Computed values

SrNbO$_3$ [C2/m], phosphorus at the oxygen position (4-fold site), substitution level 1/18 by LDA → substitution energy E$_{sub}$ 6.1 eV
Hf5ZrN6 [P2/m], neutral Hf vacancy (site 3 of 3), 24-atom cell by GGA-PBEsol → average DOS within approximately ±0.4 eV of the Fermi level 0.248 states/eV per atom
LiGeSiN$_3$ [Cm] by GGA-PBE → static dielectric constant ε$_0$ 10
Ca$_4$GeN$_4$ [P2$_1$/c] by GGA-PBEsol → heat of formation -0.9 eV per atom